First-principles data

We ran revTPSS on PtNiAl$_{2}$ [Fm-3m] and found that its electronic density of states near the Fermi level (within about 0.4 eV) is 0.413 states/eV per atom.

When Pd$_{8}$Pb$_{2}$Bi [C2/m] is calculated with DFT (r2SCAN), the electronic density of states near the Fermi level (within about 0.4 eV) is 0.470 states/eV per atom.